First-principles data

WSeTe (space group P6₃mc), atomically thin sheet, 1 ML / r2SCAN+D3(BJ) / electron band mass 0.36 m₀
Ga4Al2P3As3 (space group Cm) / LDA / electron band mass 0.11 m₀
Pb₄S₂SeTe (space group C2/m) / PW91 (remark: doubtful) / electron band mass 0.14 m₀
LaScTe₃ (space group P3m1), atomically thin sheet, 1 ML / PBE+D3(BJ) / electron band mass 1.42 m₀
In2Ga3AlAs5P (space group P1) / PBE+D3 / electron band mass 0.03 m₀
Lu3AlO6 (space group Cm) / PBE / electron band mass 0.40 m₀
Ba₂Pb₂Hf₂ZrTiO₁₂ (space group Fmmm) / PBEsol / electron band mass 0.78 m₀
In2SeS (space group Pm), sheet, 2 layers / PBE+D3 / electron band mass 0.18 m₀
Al₂B₂PN₃ (space group Fmm2) / PBEsol / electron band mass 0.33 m₀
Sb₂NbAsO₁₀ (space group Amm2) / PBEsol / electron band mass 0.47 m₀
Li₃PSe₂S₂ (space group Fmm2) / LDA / electron band mass 1.29 m₀
InBr₃ (space group C2/m) / r2SCAN+D3(BJ) / electron band mass 0.40 m₀
Sc₂In₂AlGaN₆ (space group Pm) / PBE (remark: doubtful) / electron band mass 0.46 m₀
Bi₂Sb₂SeSTe₄ (space group Cm) / r2SCAN+rVV10 / electron band mass 0.16 m₀
Al₂TeSe (space group R3m), atomically thin sheet, 2L / r2SCAN+rVV10 (remark: doubtful) / electron band mass 0.46 m₀
ScSbSe2Te (space group R3m) / LDA / electron band mass 0.52 m₀
K3RbTa4O12 (space group C2) / PBEsol (remark: doubtful) / electron band mass 2.72 m₀
Na₃LiH₄ (space group Pm3̄m) / r2SCAN+D4 / electron band mass 0.62 m₀
HfZrTiNi₃Sn₃ (space group Cm) / PBE (remark: doubtful) / electron band mass 0.61 m₀
Li₆Cl₄IBr (space group Cmmm) / LDA / electron band mass 0.41 m₀
WMoS₃Se (space group Pm), atomically thin sheet, 2L / GLLB-SC (remark: doubtful) / electron band mass 0.48 m₀
WMoTe4 (space group C2/m) / rev-vdW-DF2 (remark: doubtful) / electron band mass 0.47 m₀
Cs5KTe2H2 (space group I4/mmm) / PBEsol / electron band mass 0.41 m₀
Si₃As₃N (space group P6₃/m) / PBE+D3 (remark: doubtful: the gap is so narrow that the bands may be inverted) / electron band mass 0.28 m₀
MgAlInTiN₄ (space group P3m1) / PBEsol / electron band mass 0.79 m₀
Zn₄ZrSnSiGeN₈ (space group P1) / PBE / electron band mass 0.25 m₀
Al₅GaP₂As₃Sb (space group Cm) / SCAN / electron band mass 0.32 m₀
Al5InP6 (space group P31m) / PBE+D3 / electron band mass 0.34 m₀
GaAl₄P₅ (space group I4̄m2) / BLYP+D3 (remark: doubtful) / electron band mass 0.36 m₀
Ag2AlGaSe4 (space group I-4) / r2SCAN / electron band mass 0.13 m₀
rucklidgeite (PbBi₂Te₄), atomically thin sheet, 2L / LAK / electron band mass 0.12 m₀
MoWSe₆ (space group P4cc) / GFN1-xTB (tight binding) / electron band mass 1.24 m₀